Computed values

| Compound | Symmetry | Functional | Formation energy from the elements [eV per atom] |
|---|---|---|---|
| Ca2CdSO6 | R-3, No. 148 | HSE06 hybrid DFT | -1.81 |